Task: estimate the r2SCAN ΔSCF on r2SCAN+rVV10 geometries result for an O atom (in C8H21HfO4; bonded to C and Hf; one of 3 alike) of reacted Hf(OEt)4 (turned into C8H21HfO4 (with H from the slab, on O)) on α-cristobalite SiO2(101) slab with single (Q3) silanols at a coverage of 4.9 nm⁻² (coverage = 0.61/nm2) (remark: not checked against measurements; other products may be lower).
Answer: core-level O 1s binding-energy shift (relative to O bonded to C and Hf in gaseous Hf(OEt)4, a mean over 4 such atoms) -0.46 eV, initial-state part of the O 1s shift (relative to O bonded to C and Hf in gaseous Hf(OEt)4, a mean over 4 such atoms) 0.14 eV and final-state (screening) part of the O 1s shift (relative to O bonded to C and Hf in gaseous Hf(OEt)4, a mean over 4 such atoms) -0.60 eV

Task: estimate the r2SCAN+rVV10 result for the band of the C-H stretch of CH bonded to two C and Pt (3 modes per cell) at the reacting site after the step Pt(MeCp)Me3 → C9H15Pt* + H* (Pt(MeCp)Me3 dissociates at a C-H bond of the ring's methyl) on Ir(111) covered by a quarter monolayer of fcc-hollow O in a (2×2) structure (supercell cross-section 1.0 nm²) (remark: the product may have lower forms).
Answer: d_avg of the bonds involved in the stretching mode 1.081 angstrom and bond-parallel Cartesian force constant k∥ between the two bonded atoms 33.9 eV/Å²

Task: estimate the ωB97X-D3(BJ) result for the product complex of the gas-phase protolysis SiF3OCH3 + CH3OH → SiF2(OCH3)2 + HF (singlet).
Answer: interatomic distance R(Si-F) for the bond cleaved during the reaction 3.72 angstrom, Mayer bond order for the silicon–fluorine bond that undergoes cleavage in the reaction 0.00, interatomic distance R(H-O) for the bond cleaved during the reaction 1.66 angstrom, Mayer bond order for the hydrogen–oxygen bond that undergoes cleavage in the reaction 0.08, Si–O distance (bond formed in the reaction) 1.63 angstrom and Si-O MBO (bond formed on reaction) 1.12

Task: estimate the optB88-vdW//rev-vdW-DF2 result for the reaction Ru(MeCp)2* + O* → Ru(MeCp)* + cyclo[C(CH3)(O)CHCHCHCH]* on Ru(0001) precovered with 7.5 O per nm² (cell cross-section 1.59 nm^2) (remark: the same calculation in rev-vdW-DF2 missed its lab check on clean surfaces' barriers; only an estimate, as no saddle converged).
Answer: reaction barrier referenced to the separately adsorbed reactants 2.15 eV